First-principles data

BaTiSe3 (Pnma) / r²SCAN / net magnetic moment: 0.00 μB per atom